Relaxed structures from a DFT study of SiH3 adsorbed on Si-terminated NbSi2(10-12) precovered with 3.9 N(CH3)2 per nm²

They can include metastable forms and reference structures, such as a clean host or a free molecule. Learned potentials proposed many of the starting structures, and made any amorphous part.

A slab (C12H39N6Nb27Si61), relaxed in rev-vdW-DF2 with the first 45 atoms held:
145
Lattice="14.3393 0 0 -4.658 10.7008 0 0 0 25" pbc="T T F"
Si 10.837 1.617 6
Si 6.56 2.243 6.037
Si -0.275 5.184 6
Si 9.787 5.81 6.037
Si 2.952 8.751 6
Si -1.325 9.377 6.037
Si 13.782 0.504 6.487
Si 2.67 4.071 6.487
Si 5.897 7.638 6.487
Nb 8.364 0.541 6.881
Si 4.105 1.081 6.863
Nb 11.592 4.108 6.881
Si 7.332 4.648 6.863
Nb 0.479 7.674 6.881
Si 10.559 8.215 6.863
Nb 0.284 2.986 7.313
Nb 3.511 6.553 7.313
Nb 6.738 10.12 7.313
Nb 1.702 0.082 7.744
Nb 4.929 3.648 7.744
Nb 8.156 7.215 7.744
Si 9.119 3.031 7.763
Si -1.993 6.598 7.763
Si 1.234 10.165 7.763
Si 12.238 1.901 8.138
Si 1.126 5.468 8.138
Si 4.353 9.035 8.138
Si 6.803 2.023 8.588
Si 2.526 2.649 8.626
Si 10.03 5.59 8.588
Si 5.753 6.216 8.626
Si -1.082 9.157 8.588
Si 8.981 9.783 8.626
Si 9.748 0.911 9.076
Si -1.364 4.478 9.076
Si 1.863 8.045 9.076
Nb 4.331 0.947 9.47
Si 0.071 1.487 9.451
Nb 7.558 4.514 9.47
Si 3.298 5.054 9.451
Nb 10.785 8.081 9.47
Si 6.525 8.621 9.451
Nb 10.589 3.393 9.901
Nb -0.523 6.96 9.901
Nb 2.704 10.526 9.901
Nb 12.004 0.502 10.294
Si 5.099 3.432 10.325
Nb 0.895 4.066 10.306
Si 8.313 7.007 10.338
Nb 4.128 7.654 10.35
Si -2.805 10.57 10.335
Si 8.217 2.272 10.731
Si 11.435 5.851 10.727
Si 0.308 9.457 10.702
Si 12.83 3.072 11.191
Si 5.963 6.014 11.236
Si 1.75 6.63 11.173
Si 9.184 9.573 11.207
Si 4.96 10.224 11.167
Si 2.699 2.42 11.281
Si 8.982 4.893 11.606
Si -2.167 8.496 11.71
Si 5.682 1.334 11.811
Nb 0.283 1.392 12.02
Nb 6.783 8.525 11.976
Si 2.511 8.981 12.044
Nb 3.55 4.963 12.051
Si 10.444 1.869 12.171
Si -0.673 5.447 12.178
Nb 6.599 3.783 12.387
Nb 3.358 0.193 12.463
Nb 9.759 7.329 12.51
Si 12.264 0.234 12.886
Nb 7.957 0.821 12.913
Si 1.121 3.945 12.911
Nb 11.184 4.426 12.913
Nb 0.117 7.957 12.851
Si 4.154 2.73 13.21
Si -3.8 9.794 13.196
Si 7.412 6.253 13.282
Si 4.811 6.955 13.303
Si 4.587 9.275 13.385
Si -2.227 6.819 13.472
Si 1.108 10.239 13.525
Si 8.867 3.185 13.595
Si 12.91 2.572 13.804
Si 2.059 6.424 13.791
N 3.525 1.568 14.529
H 1.427 1.989 14.571
H 11.065 4.694 14.807
Si 9.814 5.849 14.76
N 6.143 6.571 14.76
N -1.191 7.409 14.84
H 10.659 1.136 14.933
N 8.699 1.95 14.956
H 6.874 8.566 14.954
H -1.931 9.386 15.019
H 5.403 4.616 15.081
H 13.801 0.15 15.229
H 5.528 1.239 15.168
C 2.237 1.686 15.241
H -0.487 5.433 15.181
N 13.104 2.132 15.505
H 6.848 2.796 15.501
H 8.749 5.079 15.527
N 2.399 6.318 15.525
C 4.524 1.346 15.592
C 9.856 1.361 15.643
H 2.85 4.283 15.6
C 6.551 7.729 15.589
H 1.983 0.704 15.671
C 5.824 5.449 15.663
H 2.221 8.404 15.721
C -1.595 8.563 15.661
C -0.778 6.326 15.752
H 10.405 6.606 15.931
C 13.462 0.826 16.028
C 7.689 2.27 15.969
H 9.548 0.42 16.133
H 2.307 2.41 16.072
H 4.284 0.43 16.157
H 12.318 3.955 16.201
H 6.733 5.112 16.184
H 7.4 7.435 16.23
H 5.712 8.058 16.226
H -0.723 8.906 16.244
H 4.527 2.2 16.299
C 2.512 5.086 16.27
C 2.433 7.518 16.34
H 7.321 1.345 16.446
H 10.237 2.056 16.414
H 5.084 5.778 16.406
H -1.611 6.07 16.429
H 0.076 6.659 16.354
H -2.409 8.287 16.357
H 12.594 0.353 16.532
C 12.831 3.066 16.583
H 1.544 4.776 16.72
H -0.066 0.907 16.778
H 8.123 2.92 16.753
H 3.432 7.654 16.804
H -0.574 3.384 17.09
H 3.239 5.177 17.098
H 1.696 7.488 17.169
H 12.186 2.598 17.351

A slab (C12H39N6Nb27Si61), relaxed in rev-vdW-DF2 with the first 45 atoms held:
145
Lattice="14.3393 0 0 -4.658 10.7008 0 0 0 25" pbc="T T F"
Si 10.837 1.617 6
Si 6.56 2.243 6.037
Si -0.275 5.184 6
Si 9.787 5.81 6.037
Si 2.952 8.751 6
Si -1.325 9.377 6.037
Si 13.782 0.504 6.487
Si 2.67 4.071 6.487
Si 5.897 7.638 6.487
Nb 8.364 0.541 6.881
Si 4.105 1.081 6.863
Nb 11.592 4.108 6.881
Si 7.332 4.648 6.863
Nb 0.479 7.674 6.881
Si 10.559 8.215 6.863
Nb 0.284 2.986 7.313
Nb 3.511 6.553 7.313
Nb 6.738 10.12 7.313
Nb 1.702 0.082 7.744
Nb 4.929 3.648 7.744
Nb 8.156 7.215 7.744
Si 9.119 3.031 7.763
Si -1.993 6.598 7.763
Si 1.234 10.165 7.763
Si 12.238 1.901 8.138
Si 1.126 5.468 8.138
Si 4.353 9.035 8.138
Si 6.803 2.023 8.588
Si 2.526 2.649 8.626
Si 10.03 5.59 8.588
Si 5.753 6.216 8.626
Si -1.082 9.157 8.588
Si 8.981 9.783 8.626
Si 9.748 0.911 9.076
Si -1.364 4.478 9.076
Si 1.863 8.045 9.076
Nb 4.331 0.947 9.47
Si 0.071 1.487 9.451
Nb 7.558 4.514 9.47
Si 3.298 5.054 9.451
Nb 10.785 8.081 9.47
Si 6.525 8.621 9.451
Nb 10.589 3.393 9.901
Nb -0.523 6.96 9.901
Nb 2.704 10.526 9.901
Nb 12.004 0.502 10.288
Si 5.08 3.437 10.303
Nb 0.899 4.069 10.313
Si 8.318 7.017 10.3
Nb 4.115 7.626 10.29
Si -2.797 10.561 10.323
Si 8.223 2.288 10.703
Si 11.451 5.85 10.715
Si 0.329 9.415 10.742
Si 4.935 10.166 11.118
Si 12.837 3.068 11.193
Si 1.713 6.638 11.202
Si 9.18 9.576 11.179
Si 2.708 2.43 11.274
Si 5.924 6.041 11.309
Si 8.985 4.884 11.734
Si -2.156 8.47 11.746
Si 5.695 1.31 11.758
Nb 0.3 1.369 12.01
Nb 3.531 4.972 12.013
Nb 6.784 8.542 11.973
Si 10.402 1.883 12.166
Si -0.706 5.442 12.192
Si 2.528 9.022 12.192
Nb 6.571 3.78 12.355
Nb 9.799 7.358 12.356
Nb 3.327 0.194 12.45
Si 12.233 0.344 12.871
Nb 7.963 0.838 12.857
Si 1.11 3.896 12.932
Nb 11.218 4.347 12.883
Si 4.342 7.451 12.916
Nb 0.102 7.937 12.917
Si 4.177 2.759 13.186
Si -3.841 9.766 13.175
Si 7.422 6.311 13.253
Si -2.304 6.754 13.534
Si 5.196 9.914 13.502
Si 8.819 3.224 13.562
Si 0.986 10.301 13.635
Si 13.002 2.544 13.82
Si 1.944 6.234 13.865
H 2.762 0.092 14.33
N 6.805 0.419 14.855
Si 3.101 1.537 14.87
N 9.958 3.817 14.883
N -1.296 7.378 14.916
N 7.045 6.487 14.956
H 5.957 2.361 15.09
H 5.796 4.798 15.079
H -0.497 5.436 15.131
H 10.525 1.776 15.162
H 9.418 5.848 15.184
H 8.193 8.24 15.167
H -2.311 9.214 15.236
H 2.996 9.208 15.227
H 8.405 10.667 15.247
H 1.748 1.967 15.313
H 3.249 4.086 15.389
N -0.847 2.019 15.452
N 2.316 5.96 15.572
C 6.495 1.605 15.674
C 6.06 5.697 15.656
C 7.43 7.664 15.711
C 10.35 2.686 15.753
C 9.647 4.954 15.767
C -0.916 6.228 15.758
H 5.129 6.281 15.803
C -1.803 8.431 15.806
C 2.768 10.135 15.764
H 0.138 3.813 15.919
H 6.559 8.332 15.892
C 13.254 0.715 16.032
H 7.441 2.054 16.021
H 3.88 1.188 16.099
H 1.536 7.821 16.145
C 2.896 4.774 16.169
H 3.708 10.549 16.168
H 11.269 2.944 16.297
H -1.8 5.832 16.292
C -0.365 2.978 16.424
H 8.792 4.72 16.43
H 10.527 5.159 16.399
H -0.966 8.884 16.368
H 9.552 2.478 16.492
H -0.176 6.532 16.507
H -2.528 8.009 16.529
H 14.139 0.383 16.609
H 5.893 1.326 16.556
C 2.152 7.011 16.555
H 2.085 9.913 16.606
H 12.382 0.711 16.721
H 6.428 5.387 16.656
H 7.84 7.373 16.699
H 2.164 4.241 16.806
H 3.758 5.029 16.813
H 3.13 7.434 16.866
H 0.374 2.499 17.092
H -1.168 3.396 17.07
H 1.664 6.623 17.472

A slab (C12H39N6Nb27Si61), relaxed in rev-vdW-DF2 with the first 45 atoms held:
145
Lattice="14.3393 0 0 -4.658 10.7008 0 0 0 25" pbc="T T F"
Si 10.837 1.617 6
Si 6.56 2.243 6.037
Si -0.275 5.184 6
Si 9.787 5.81 6.037
Si 2.952 8.751 6
Si -1.325 9.377 6.037
Si 13.782 0.504 6.487
Si 2.67 4.071 6.487
Si 5.897 7.638 6.487
Nb 8.364 0.541 6.881
Si 4.105 1.081 6.863
Nb 11.592 4.108 6.881
Si 7.332 4.648 6.863
Nb 0.479 7.674 6.881
Si 10.559 8.215 6.863
Nb 0.284 2.986 7.313
Nb 3.511 6.553 7.313
Nb 6.738 10.12 7.313
Nb 1.702 0.082 7.744
Nb 4.929 3.648 7.744
Nb 8.156 7.215 7.744
Si 9.119 3.031 7.763
Si -1.993 6.598 7.763
Si 1.234 10.165 7.763
Si 12.238 1.901 8.138
Si 1.126 5.468 8.138
Si 4.353 9.035 8.138
Si 6.803 2.023 8.588
Si 2.526 2.649 8.626
Si 10.03 5.59 8.588
Si 5.753 6.216 8.626
Si -1.082 9.157 8.588
Si 8.981 9.783 8.626
Si 9.748 0.911 9.076
Si -1.364 4.478 9.076
Si 1.863 8.045 9.076
Nb 4.331 0.947 9.47
Si 0.071 1.487 9.451
Nb 7.558 4.514 9.47
Si 3.298 5.054 9.451
Nb 10.785 8.081 9.47
Si 6.525 8.621 9.451
Nb 10.589 3.393 9.901
Nb -0.523 6.96 9.901
Nb 2.704 10.526 9.901
Nb 12.004 0.503 10.294
Si 5.099 3.431 10.325
Nb 0.895 4.066 10.305
Si 8.313 7.007 10.338
Nb 4.128 7.654 10.35
Si -2.805 10.57 10.335
Si 8.216 2.272 10.732
Si 11.435 5.851 10.727
Si 0.308 9.457 10.703
Si 12.831 3.072 11.191
Si 5.963 6.014 11.236
Si 1.75 6.629 11.173
Si 9.184 9.573 11.207
Si 4.96 10.224 11.167
Si 2.699 2.42 11.281
Si 8.981 4.893 11.606
Si -2.167 8.495 11.711
Si 5.681 1.333 11.812
Nb 0.283 1.391 12.02
Nb 6.783 8.525 11.976
Si 2.511 8.981 12.044
Nb 3.55 4.963 12.051
Si 10.443 1.869 12.172
Si -0.674 5.447 12.177
Nb 6.598 3.784 12.387
Nb 3.357 0.193 12.464
Nb 9.759 7.329 12.51
Si 12.262 0.234 12.886
Nb 7.956 0.821 12.913
Si 1.121 3.945 12.91
Nb 11.183 4.425 12.912
Nb 0.117 7.956 12.851
Si 4.154 2.728 13.211
Si -3.801 9.794 13.197
Si 7.412 6.253 13.282
Si 4.81 6.956 13.302
Si 4.588 9.277 13.387
Si -2.227 6.818 13.473
Si 1.108 10.239 13.525
Si 8.866 3.187 13.595
Si 12.906 2.569 13.803
Si 2.061 6.424 13.792
N 3.521 1.565 14.53
H 1.424 1.99 14.566
H 11.059 4.687 14.806
Si 9.814 5.848 14.76
N 6.144 6.572 14.76
N -1.191 7.407 14.841
H 10.658 1.146 14.938
N 8.695 1.953 14.956
H 6.875 8.568 14.952
H -1.929 9.384 15.022
H 5.402 4.617 15.083
H 13.788 0.146 15.233
H 5.522 1.227 15.175
C 2.232 1.687 15.238
H -0.489 5.429 15.178
N 13.101 2.132 15.505
H 6.838 2.79 15.493
H 8.747 5.08 15.525
N 2.403 6.316 15.525
C 4.516 1.34 15.595
C 9.853 1.369 15.646
H 2.863 4.283 15.598
C 6.553 7.73 15.588
H 1.975 0.706 15.669
C 5.827 5.45 15.663
H 2.231 8.404 15.723
C -1.593 8.56 15.663
C -0.775 6.323 15.751
H 10.407 6.601 15.932
C 13.454 0.825 16.03
C 7.68 2.27 15.965
H 9.548 0.427 16.137
H 2.301 2.413 16.068
H 4.271 0.425 16.16
H 12.317 3.956 16.197
H 6.737 5.112 16.181
H 7.402 7.437 16.229
H 5.714 8.06 16.225
H -0.721 8.9 16.247
H 4.522 2.194 16.301
C 2.518 5.083 16.267
H 0.081 6.654 16.349
C 2.437 7.515 16.341
H 7.317 1.344 16.445
H 10.23 2.067 16.417
H 5.09 5.78 16.409
H -1.607 6.069 16.431
H -2.408 8.283 16.357
H 12.584 0.358 16.538
C 12.831 3.068 16.581
H 8.109 2.925 16.748
H 1.55 4.768 16.712
H -0.073 0.905 16.779
H 3.434 7.647 16.81
H -0.572 3.388 17.085
H 3.241 5.176 17.099
H 1.697 7.487 17.167
H 12.188 2.604 17.352

A slab (C12H39N6Nb27Si61), relaxed in rev-vdW-DF2 with the first 45 atoms held:
145
Lattice="14.3393 0 0 -4.658 10.7008 0 0 0 25" pbc="T T F"
Si 10.837 1.617 6
Si 6.56 2.243 6.037
Si -0.275 5.184 6
Si 9.787 5.81 6.037
Si 2.952 8.751 6
Si -1.325 9.377 6.037
Si 13.782 0.504 6.487
Si 2.67 4.071 6.487
Si 5.897 7.638 6.487
Nb 8.364 0.541 6.881
Si 4.105 1.081 6.863
Nb 11.592 4.108 6.881
Si 7.332 4.648 6.863
Nb 0.479 7.674 6.881
Si 10.559 8.215 6.863
Nb 0.284 2.986 7.313
Nb 3.511 6.553 7.313
Nb 6.738 10.12 7.313
Nb 1.702 0.082 7.744
Nb 4.929 3.648 7.744
Nb 8.156 7.215 7.744
Si 9.119 3.031 7.763
Si -1.993 6.598 7.763
Si 1.234 10.165 7.763
Si 12.238 1.901 8.138
Si 1.126 5.468 8.138
Si 4.353 9.035 8.138
Si 6.803 2.023 8.588
Si 2.526 2.649 8.626
Si 10.03 5.59 8.588
Si 5.753 6.216 8.626
Si -1.082 9.157 8.588
Si 8.981 9.783 8.626
Si 9.748 0.911 9.076
Si -1.364 4.478 9.076
Si 1.863 8.045 9.076
Nb 4.331 0.947 9.47
Si 0.071 1.487 9.451
Nb 7.558 4.514 9.47
Si 3.298 5.054 9.451
Nb 10.785 8.081 9.47
Si 6.525 8.621 9.451
Nb 10.589 3.393 9.901
Nb -0.523 6.96 9.901
Nb 2.704 10.526 9.901
Nb 12.016 0.499 10.309
Si 5.082 3.438 10.311
Nb 0.896 4.057 10.285
Si 8.323 6.999 10.335
Nb 4.125 7.635 10.291
Si -2.792 10.562 10.342
Si 8.21 2.288 10.711
Si 11.437 5.872 10.705
Si 0.325 9.427 10.712
Si 12.82 3.066 11.165
Si 5.942 6.012 11.215
Si 1.728 6.636 11.167
Si 4.958 10.207 11.184
Si 2.716 2.421 11.281
Si 9.144 9.538 11.276
Si 8.953 4.915 11.721
Si 5.707 1.322 11.774
Si -2.199 8.438 11.781
Nb 0.276 1.388 12.004
Nb 3.519 4.977 12.021
Nb 6.747 8.504 12.009
Si -0.656 5.381 12.11
Si 10.386 1.889 12.174
Si 2.538 9.009 12.183
Nb 6.575 3.798 12.381
Nb 3.311 0.182 12.511
Nb 9.84 7.316 12.461
Nb 0.103 7.946 12.801
Si 12.197 0.409 12.924
Nb 7.987 0.801 12.867
Si 1.164 3.886 12.883
Nb 11.218 4.398 12.861
Si 4.339 7.462 12.886
Si 4.202 2.782 13.203
Si 7.311 6.219 13.192
Si -3.735 9.863 13.178
Si 8.818 3.217 13.548
Si -2.041 6.655 13.57
Si 0.979 10.305 13.577
Si -1.155 2.864 13.791
Si 1.914 6.341 13.838
Si 5.138 9.727 13.791
H 2.769 0.162 14.431
N 10.134 8.761 14.571
H 8.028 9.104 14.612
N 9.92 3.914 14.838
N 6.763 0.287 14.867
Si 3.131 1.646 14.916
H 9.171 5.886 15.007
H 6.084 2.295 15.12
H 10.615 1.953 15.169
H -2.156 8.646 15.192
H 2.716 8.975 15.224
H 1.802 2.204 15.286
H 3.917 4.84 15.297
H 5.131 7.191 15.287
C 8.846 8.818 15.281
N 5.623 9.234 15.433
N -0.788 2.732 15.51
N 2.233 6.081 15.543
H 13.914 0.681 15.573
C -3.167 8.636 15.619
C 6.529 1.479 15.703
H -0.897 4.828 15.701
C 9.513 5.068 15.652
H 8.609 7.824 15.698
H 11.334 0.299 15.845
C 10.356 2.844 15.752
C 2.516 9.901 15.78
C 5.359 7.953 16.048
H 7.499 1.831 16.092
C 3.24 5.192 16.09
H 0.666 7.363 16.103
H 8.9 9.528 16.123
H 3.853 1.31 16.18
H 10.381 5.42 16.236
H -3.302 7.694 16.177
C -0.519 1.531 16.26
H 11.237 3.168 16.323
C -0.65 3.937 16.3
H 8.696 4.795 16.349
H -3.258 9.48 16.33
H 3.425 10.199 16.323
C 6.117 10.216 16.375
H 9.547 2.586 16.462
H 1.711 9.707 16.513
H 5.875 1.236 16.558
H 2.78 4.306 16.573
C 1.446 6.741 16.569
H 6.241 7.606 16.623
H 0.391 4.041 16.663
H 0.424 1.615 16.836
H 4.5 7.992 16.75
H 3.844 5.708 16.86
H 9.975 0.006 16.97
H 13.012 1.312 16.99
H 6.806 9.739 17.094
H -1.31 3.924 17.194
H 0.953 6.008 17.234
H 2.083 7.384 17.207

A slab (C12H36N6Nb27Si60), relaxed in rev-vdW-DF2 with the first 45 atoms held:
141
Lattice="14.3393 0 0 -4.658 10.7008 0 0 0 25" pbc="T T F"
Si 10.837 1.617 6
Si 6.56 2.243 6.037
Si -0.275 5.184 6
Si 9.787 5.81 6.037
Si 2.952 8.751 6
Si -1.325 9.377 6.037
Si 13.782 0.504 6.487
Si 2.67 4.071 6.487
Si 5.897 7.638 6.487
Nb 8.364 0.541 6.881
Si 4.105 1.081 6.863
Nb 11.592 4.108 6.881
Si 7.332 4.648 6.863
Nb 0.479 7.674 6.881
Si 10.559 8.215 6.863
Nb 0.284 2.986 7.313
Nb 3.511 6.553 7.313
Nb 6.738 10.12 7.313
Nb 1.702 0.082 7.744
Nb 4.929 3.648 7.744
Nb 8.156 7.215 7.744
Si 9.119 3.031 7.763
Si -1.993 6.598 7.763
Si 1.234 10.165 7.763
Si 12.238 1.901 8.138
Si 1.126 5.468 8.138
Si 4.353 9.035 8.138
Si 6.803 2.023 8.588
Si 2.526 2.649 8.626
Si 10.03 5.59 8.588
Si 5.753 6.216 8.626
Si -1.082 9.157 8.588
Si 8.981 9.783 8.626
Si 9.748 0.911 9.076
Si -1.364 4.478 9.076
Si 1.863 8.045 9.076
Nb 4.331 0.947 9.47
Si 0.071 1.487 9.451
Nb 7.558 4.514 9.47
Si 3.298 5.054 9.451
Nb 10.785 8.081 9.47
Si 6.525 8.621 9.451
Nb 10.589 3.393 9.901
Nb -0.523 6.96 9.901
Nb 2.704 10.526 9.901
Nb 12.004 0.504 10.299
Si 5.073 3.422 10.3
Nb 0.889 4.072 10.304
Si 8.318 7.014 10.308
Nb 4.117 7.631 10.298
Si -2.798 10.556 10.31
Si 8.227 2.287 10.71
Si 11.451 5.849 10.726
Si 0.332 9.419 10.729
Si 4.936 10.182 11.132
Si 2.703 2.442 11.227
Si 12.828 3.062 11.199
Si 1.726 6.627 11.202
Si 9.176 9.584 11.208
Si 5.929 6.044 11.301
Si 5.711 1.32 11.719
Si 8.982 4.893 11.744
Si -2.139 8.461 11.732
Nb 0.314 1.38 12.011
Nb 3.548 4.946 12.008
Nb 6.785 8.548 11.979
Si 10.405 1.884 12.186
Si -0.715 5.448 12.206
Si 2.527 9.022 12.2
Nb 6.553 3.782 12.348
Nb 3.332 0.227 12.391
Nb 9.806 7.366 12.369
Si 12.239 0.33 12.898
Nb 7.949 0.844 12.878
Si 1.093 3.854 12.902
Nb 11.219 4.353 12.909
Si 4.339 7.415 12.933
Nb 0.109 7.935 12.898
Si 4.153 2.671 13.143
Si -3.748 9.787 13.142
Si 7.407 6.322 13.261
Si 5.112 9.84 13.511
Si 8.795 3.234 13.563
Si -2.3 6.788 13.578
Si 0.934 10.319 13.595
Si 13.017 2.579 13.84
Si 1.832 6.059 13.832
N 6.696 0.399 14.859
N 9.922 3.791 14.901
N -1.24 7.549 14.874
N 7.013 6.397 14.967
H -2.014 9.534 14.975
H 5.7 2.266 15.058
H 6.179 4.473 15.091
H 13.84 0.112 15.227
H 10.456 1.736 15.169
H 9.417 5.832 15.215
H 7.865 8.306 15.215
H 2.946 9.217 15.221
H 2.319 3.523 15.271
H -0.472 5.63 15.344
N 13.395 2.154 15.51
N 2.279 5.623 15.488
C 6.193 5.423 15.649
C -1.689 8.725 15.64
C 6.191 1.51 15.683
H 5.146 5.77 15.733
C 7.205 7.605 15.747
C 10.198 2.619 15.767
C 9.665 4.938 15.791
C 2.636 10.109 15.777
C -0.826 6.531 15.855
H 6.241 8.125 15.94
C -0.375 0.905 15.976
C 2.637 4.305 15.975
H 3.727 4.189 16.137
H 2.046 7.598 16.135
H 0.71 0.996 16.194
H 7.033 1.988 16.213
H -1.494 4.05 16.213
H -0.846 9.101 16.246
H -2.526 8.461 16.316
H 3.523 10.545 16.267
H 5.46 1.143 16.43
H 9.304 2.385 16.378
H 11.026 2.845 16.447
H 10.576 5.137 16.381
C -0.928 3.171 16.543
H 8.84 4.714 16.494
H -1.675 6.269 16.516
C 2.494 6.659 16.478
H -0.015 6.927 16.482
H 1.904 9.82 16.556
H 6.574 5.224 16.671
H 3.571 6.846 16.671
H 7.659 7.362 16.729
H 0.101 3.495 16.793
H 13.457 0.582 16.907
H 2.14 4.114 16.946
H 2.032 6.382 17.446
H 12.954 2.788 17.477
